Calculated properties

DFT-HSE06 gives the Ga4ZnMn5 (101) surface (P4/mmm, #123) (7.9 Å thick) (remark: doubtful: it includes the strain energy of another functional's geometry) a surface energy σ of 0.98 J/m2.

vdW-DF3-opt1 predicts that the Al4Mg2Sr3 (010) surface (C2/m, #12) (7.2 Å thick) has an electron work function of 2.98 eV.

DFT-r2SCAN gives Ni4Zr3Si4 (Immm, #71) a heat of formation of -0.92 eV per atom.

r2SCAN+rVV10 gives Ti4CaSrBa2O12 (I4mm, #107) (remark: doubtful) a hole eff. mass (directional harmonic avg.) of 1.282 m_0.